compound	symmetry	functional	result
tetragonal Mg2Pt4AlSi3	P-4m2	r2SCAN meta-GGA	5d orbital population per Pt atom (occupied states) 9.0; barycentre of the filled part of the Pt 5d band referenced to the Fermi energy -4.74 eV; 3p orbital population per Al atom (occupied states) 2.3; barycentre of the filled part of the Al 3p band referenced to the Fermi energy -4.83 eV; 3p orbital population per Si atom (occupied states) 3.1; barycentre of the filled part of the Si 3p band referenced to the Fermi energy -4.62 eV
monoclinic La2CuRhO6	P2_1/m	r2SCAN meta-GGA	closest Cu–O contact distance 1.97 angstrom; closest Rh–O contact distance 2.01 angstrom; closest La–O contact distance 2.38 angstrom